Simulation summary

Compound	System	Theory	Remark	Quadrupole coupling C_Q of ⁷¹Ga [MHz]
low-density a-InGaZnO₄ model with ρ = 5.53 g·cm⁻³	Ga atom (bonded to 4 O; 3.94 Å from the defect) at interstitial H (charge -1; as H on metal; nearest metals In at 1.7 Å, Zn at 2.7 Å, In at 2.7 Å, Zn at 3.9 Å and Ga at 3.9 Å)	LAK on r2SCAN geometries	such values missed their lab check; a learned potential made the glass; usually not the lowest form at this charge; includes a lasting rearrangement of the glass	10.8